Simulation summary

Q: What does DFT (r2SCAN) give for beryllium telluride (BeTe) (F-43m)?
A: The mean electronic relative permittivity is 6.879, the long-wavelength refractive index (mean over directions) is 2.623 and the birefringence (extraordinary less ordinary index) is 0.000.
Measurements on it find an electronic permittivity of 7 (zinc blende, 298 K, infrared reflection) and a refractive index of 2.65 (at 589 nm).

Q: What does DFT (r2SCAN) give for TaNa$_3$SeS$_3$ (Cm)?
A: The mean electronic relative permittivity is 3.360 and the long-wavelength refractive index (mean over directions) is 1.833.

Task: estimate the DFT-PBEsol result for Mg$_4$RbPAs$_2$ (P4/mmm) (remark: doubtful).
Answer: mean electronic relative permittivity 7.546, mean lattice thermal conductivity at 300 K 1.865 W/(m K), lattice thermal conductivity across the c axis at 300 K 2.542 W/(m K), lattice thermal conductivity along the c axis at 300 K 0.512 W/(m K), mean lattice thermal conductivity at 300 K with a single isotope of each element 1.909 W/(m K) and long-wavelength refractive index (mean over directions) 2.747

Task: estimate the DFT-PBEsol result for NaH$_2$I (Pmmn).
Answer: mean electronic relative permittivity 2.590 and long-wavelength refractive index (mean over directions) 1.609